Computed values

PBE gives orthorhombic NiAg intermetallic (Cmmm) a net moment of 0.20 μB/atom. PBE+U gives orthorhombic Ag2CoSi2O6 (Fdd2) a volume of 14.1 Å³/atom. PBE+D3(BJ) predicts that tetragonal CuInO2 (copper indium oxide) (P4mm) (at a pressure of 16 GPa) has a density of states within about 0.2 eV of the Fermi level of 0.253 states/eV per atom and a mean Fermi velocity of 6.291 10⁵ m/s. LAK gives monoclinic TaWCN (Cm) (+4.5% [010] uniaxial strain) (remark: doubtful: it includes the strain energy of another functional's geometry) an energy relative to the unstrained cell of 22.14 meV/atom. LDA predicts that tetragonal YVAs2 (yttrium vanadium arsenide) (P4/mmm) (under biaxial strain of +3% in the (001) plane) has a net moment of 0.00 μB/atom. r2SCAN+D4 gives rhombohedral Zn7S4Se3 (R3m) (R3m ordered phase, 14% dissimilar pairs) (remark: doubtful: it includes the strain energy of another functional's geometry) an energy of formation of -0.93 eV/atom. SCC-DFTB (tight binding) gives R8 Si (under biaxial strain of +1% in the (0001) plane) an energy relative to the unstrained cell of 2.335 meV/atom and a mean in-plane stress, positive in tension of 2.037 GPa. PBE predicts that cubic Ba2TiSnO6 (barium titanium tin oxide) (Fm-3m) has a Poisson's ratio (Hill average) of 0.239, a longitudinal speed of sound in a polycrystal of 6.500 km/s, a transverse speed of sound in a polycrystal of 3.809 km/s and an elastic Debye temperature of 524.5 K.